Within r2SCAN meta-GGA, the point defect Zr_Ta (site 1 of 2) in TaWMoP3 (tantalum tungsten molybdenum phosphide) in P-6m2, #187 (1/6 substitution) is found to have a density of states within about 0.4 eV of the Fermi level of 0.405 states/eV per atom.

Within HSEsol, a (110) film of BaPdS2 (about 11 Å thick, with Sr for the outermost Ba) is found to have a calculated smallest direct gap of 1.568 eV.

The (1 0 0) face of PbHg4Se5 (lead mercury selenide) in Imm2, #44 (6.6 Å thick film) was studied in DFT-LDA, where its electron affinity equals 4.16 eV.

A free-standing 2D crystal of Pb2CdO2I2 in C2/m, #12 (1-layer slab) was studied in rVV10 (remark: doubtful), where its hole mass (harmonic mean over directions) equals 0.492 m_e.

Mg4ScZn5 intermetallic in P4/mmm, #123 was studied in GGA-PBEsol, where its lowest optical phonon at the zone centre (negative if imaginary) equals 64.87 cm⁻¹.

TiTaW2Co12 in Amm2 was studied in HSE06 hybrid DFT, where its density of states within about 0.4 eV of the Fermi level equals 0.446 states/eV per atom.

Within r2SCAN+D3(BJ)+SOC, the neutral point defect v_Pt in Y4PtAu3 intermetallic in Pmm2, #25 (calculated in a cell of 32 atoms) is found to have a density of states within about 0.4 eV of the Fermi level of 0.643 states/eV per atom.

LaIrIn2 intermetallic in Cmcm, #63 was studied in r2SCAN+SOC, where its density of states within about 0.2 eV of the Fermi level equals 0.479 states/eV per atom.

The neutral point defect v_Nb (next to 14 Nb) in Nb5In intermetallic in P4/mmm, #123 (calculated in a cell of 24 atoms) was studied in r2SCAN meta-GGA, where its density of states within about 0.4 eV of the Fermi level equals 0.896 states/eV per atom.

The neutral point defect v_Cu (site 1 of 2) in PtCu6Zn intermetallic in P4/mmm, #123 (32-atom supercell, referenced to the pure elements) was studied in GGA-PBEsol, where its formation energy equals 1.19 eV.

Within r2SCAN meta-GGA, the point defect Co_Ir in HfIrCu4 intermetallic in F-43m, #216 (1/4 substitution) is found to have a lattice constant a of 6.795 Å, a mean distance from the doped site to its 16 nearest neighbours of 2.845 Å and a change in volume per atom of 0.103 %.

Within GGA-PBEsol, the neutral point defect Zn_Ca (next to 6 Cu and 6 P) in Ca3Cu2Zn2P4 (calcium copper zinc phosphide) in P-3m1, #164 (33-atom supercell, referenced to the pure elements) is found to have a formation energy of 3.34 eV.